Calculations on the (110) surface of TiVGe2Si2 (F222) (4.1 Å film) with DFT-PBEsol yield a surface formation energy of 1.5 J m⁻².

Calculations on the (001) surface plane of osmium dioxide (OsO₂) (P4₂/mnm) (11.2-Å-thick slab) with DFT (LDA) (remark: doubtful: it includes the strain energy of another functional's geometry) yield a surface formation energy of 2.5 J m⁻².

With DFT-PBEsol, we obtain for the (112̄0) surface plane of AlCu intermetallic (R3̄m) (8.3-Å-thick slab) a surface formation energy of 1.4 J m⁻².

With DFT-PBEsol, we obtain for the (10-10) surface of Pd2As (P-62m) (5.8 Å film) a surface formation energy of 1.1 J m⁻².

With DFT-r2SCAN, we obtain for the (001) surface of HfSe2 (P21/c) (13.2 Å film) a surface formation energy of 0.7 J m⁻².

With DFT-PBE, we obtain for the (11-20) surface of Cs3HBr2 (P-6m2) (4.9 Å film) a surface formation energy of 0.1 J m⁻².

Calculations on the (112̄0) surface plane of tantalum tungsten nitride TaW₂N₃ (P6̄m2) (5.8-Å-thick slab) with rev-vdW-DF2 (remark: doubtful: it includes the strain energy of another functional's geometry) yield a surface formation energy of 2.4 J m⁻².

Calculations on the (110) surface plane of CsCl-type nickel monoaluminide (14.3-Å-thick slab) with DFT-PBE yield a surface formation energy of 1.6 J m⁻².